SnSi3Ge4C8 (Fmm2) by DFT-HSE06 → energy of mixing from SiGeC2 and SnGeC2 in the P-4m2 structure 13.44 meV/atom
Y2Ni2Sn (Immm), (010) surface, 8.3 Å film by r²SCAN+rVV10 → density of states within about 0.2 eV of the Fermi level 0.800 states/eV per atom
monoclinic GaAl₂P₂As (Cm), neutral vacancy on the phosphorus sublattice (next to 3 Al and 1 Ga), pure-element reservoirs, 36-atom supercell by BLYP (remark: doubtful: it includes the strain energy of another functional's geometry) → formation energy 3.7 eV
tetragonal La₂AgBi (P4/mmm), neutral silver antisite on the bismuth site, pure-element reservoirs, 32-atom supercell by MS0 (remark: doubtful: it includes the strain energy of another functional's geometry) → formation energy 1.7 eV
trigonal Ti₃TaIn₂ (P3̄m1), (112̄0) surface plane, 9.3 Å slab by HISS → work function 4.7 eV
orthorhombic ordered In₀.₅Ga₀.₅Sb (Pmc2₁), tin replacing indium, sublattice concentration 1/8 by PET-OMat-S (machine-learned potential) → substitution energy 0.4 eV
rhombohedral CoAg₃Al₃ (R3m), (112̄0) surface plane, 7.1 Å slab by DFT-PBEsol → surface energy 1.2 J/m2
tetragonal NbSn₂ (I4/mmm), (001) surface plane, 13.9 Å slab by PET-OMat-S (machine-learned potential) → surface energy 0.8 J/m2
orthorhombic BaCaMg₂P₂H₂ (Imma) by PET-OMat-S (machine-learned potential) → shear modulus (Hill average) 22.53 GPa, Young's modulus (Hill average) 56.76 GPa, highest zone-centre vibration of the computed cell 964.6 cm⁻¹, energy of mixing from BaMgPH and CaMgPH in the P4/nmm structure 13.99 meV/atom, Poisson's ratio (Hill average) 0.260, longitudinal speed of sound in a polycrystal 4.819 km/s
MgSc₂B₆, (101̄0)-oriented slab, thickness ≈ 14 Å, indexed as {11-20} in the underlying hexagonal cell by optB88-vdW → density of states within about 0.2 eV of the Fermi level 0.229 states/eV per atom
rhombohedral NaHS (R3m), (112̄0) surface plane, 19.9 Å slab by DFT-PBEsol → electron affinity 2.3 eV
rhombohedral V₂CS (R3̄m), (112̄0) surface plane, 4.6 Å slab by DFT-PBEsol → computed band gap 0.0 eV
rhombohedral K₃TaSeTe₃ (R3m), bismuth replacing tellurium, sublattice concentration 1/12 by HISS → computed widest gap near the Fermi level 0.924 eV, computed gap between filled and empty levels 0.807 eV, net spin moment of the cell 1 μB, largest spin moment on one atom 0.311 μB
HfTiBr6 (P-31m), neutral Br vacancy, 24-atom cell by r²SCAN+D3(BJ) → mean outward shift of the defect site's first shell of neighbours 0.200 Å, largest shift of a host atom 0.306 Å
monoclinic YNiAu (P2₁/c), (001) surface plane, 3.4 Å slab by r²SCAN+rVV10 → density of states within about 0.2 eV of the Fermi level 0.587 states/eV per atom
monoclinic Zr₆TiVN₂ (Cm) by PET-OMat-S (machine-learned potential) → formation energy -0.6 eV/atom
monoclinic VTaO₄ (P2₁/c), (010) surface plane, 4.7 Å slab by DFT (LDA) (remark: doubtful) → work function 5.2 eV
monoclinic SrCa₅O₆ (C2/m), (010) surface plane, 10.3 Å slab by GW (G₀W₀@r²SCAN) → computed smallest direct gap 3.828 eV
TaMoN2 (P-3m1) by MACE-MPA-0 (machine-learned potential) → formation energy -0.7 eV/atom
tetragonal TiNbCo₂Al₁₀ (I4/mmm) by DFT (LDA) (remark: doubtful: it includes the strain energy of another functional's geometry) → formation energy -0.4 eV/atom
monoclinic ZrSi (C2/c) by DFT-PBEsol → density of states within about 0.4 eV of the Fermi level 0.342 states/eV per atom
monoclinic Sc₆As₃SeS₂ (C2/m) by DFT-r2SCAN → density of states within about 0.4 eV of the Fermi level 0.389 states/eV per atom
YHfN2 (R-3m), (11-20) surface, 9.8 Å film by MVS → work function 2.8 eV
wolframite-type MgMoO₄, zirconium replacing molybdenum, 25% Zr doping by r²SCAN+D3(BJ)-ATM → net spin moment of the cell 2 μB, largest spin moment on one atom 0.720 μB